[r2SCAN+rVV10] TiSbS3 in Pnma: worst-axis resistivity scaling figure of merit ρ0 × λ = 286 ×10⁻¹⁶ Ω m², degree of transport spin polarisation = 100 %
[r2SCAN] Na2EuO3 in C2/c: nearest-neighbour bond length d(Eu–O) = 2.21 angstrom, nearest-neighbour bond length d(Na–O) = 2.37 angstrom